α-cristobalite SiO2(101) with 4.9 single silanols per nm², band of the bend of CH bonded to two C (mixed with the motion of the slab's own bonds; the 7th highest in wavenumber of 7 such; one mode per cell) at the reacting site after the step O-H* + SiPh(OMe)3 → O-SiPh(OMe)2* + MeOH, 1.6 nm² cell | DFT-PBEsol (remark: not checked against measurements; the product may have lower forms; less sure, as it couples to atoms that were held; rough, from few k-points) | infrared intensity (per cell, summed over both in-plane directions) 1.4 km/mol
amorphous HfO2 with 6.7 OH per nm², (cyclopentadienyl)tris(dimethylamido)hafnium adsorbed on a full inhibitor layer of butylphosphonic acid (bound by BuPO3H2 + OH* → PC4H10O3* + H2O; 3.3 per nm²), 1.19 nm² cell, gas at 10 Pa | transition-state theory on HSE06-D3(BJ)//r2SCAN+rVV10 (remark: not checked against measurements; one patch of a glass that a learned potential made; with estimated vibrations) | log10 of the equilibrium fractional coverage by the intact molecule, ignoring reactions (250 °C) -7.5
non-crystalline Ga-Zn oxide of metal composition Ga:Zn = 1:2, O atom (neighbours Zn at 1.87 Å (which has 4 O), Zn at 1.89 Å (4 O), Zn at 2.01 Å (3 O), Zn at 2.16 Å (4 O); 2.58 Å from the defect) at an O vacancy holding one H (charge -1; as H on metal; the missing O was bonded to 2 Ga and 1 Zn; nearest metals Ga at 1.6 Å, Ga at 1.7 Å, Zn at 2.1 Å, Zn at 2.6 Å and Zn at 3.5 Å) | DFT-r2SCAN (remark: not checked against measurements; a learned potential made the glass; metals trap two of the electrons, and in HSE06 such forms are almost never as stable as charge +1; without the cell's charged background, about 0.2 eV higher per unit of positive charge; with the core hole its sign may differ) | initial-state O 1s binding-energy shift (relative to its element's mean in the defect-free film) -0.38 eV | initial-state O 1s binding-energy shift (relative to the same atom without the defect) -0.47 eV
amorphous In-Ga-Zn oxide (In:Ga:Zn = 1:1:2), Zn atom (bonded to 5 O at 1.96 to 2.32 Å), defect-free, quenched sample 4 | HSE06 on r2SCAN geometries (remark: such values missed their lab check; a learned potential made the glass) | quadrupole coupling C_Q of ⁶⁷Zn -8.3 MHz